Computed values

crystal & space group & functional & result \\
\hline
NdTlS₂ & No. 166 & r2SCAN+rVV10 & highest phonon frequency 279 cm-1; highest longitudinal phonon frequency at gamma 279 cm-1; mean phonon frequency 140 cm-1; Debye temperature of the mean phonon frequency 268 K; widest phonon gap 27 cm-1; zero point energy 26.0 meV/atom \\
LaAuSb & P63/mmc & r2SCAN+rVV10 & rms displacement along one axis at 0 K (La) 0.036 Å; rms displacement along one axis at 0 K (Au) 0.038 Å; rms displacement along one axis at 0 K (Sb) 0.037 Å \\
orthorhombic perovskite calcium iridate & - & r²SCAN & rms displacement along one axis at 0 K (Ca) 0.047 Å; rms displacement along one axis at 0 K (Ir) 0.025 Å; rms displacement along one axis at 0 K (O) 0.055 Å \\
AlZnPSe & No. 160 & r²SCAN & elastic constant (C11) 140 GPa; elastic constant (C12) 50.0 GPa; elastic constant (C13) 41.2 GPa; elastic constant (C33) 152 GPa; elastic constant (C44) 35.6 GPa; elastic constant (C14) -12.7 GPa \\